Computed values

| Formula | Space group | Case | Theory | Energy gap E_g from HSE06 with a mixing parameter of 20% [eV] |
|---|---|---|---|---|
| potassium aurate(III) (KAuO2) | C2/c | share: 20 | HSE06 with 20% exact exchange | 3.05 |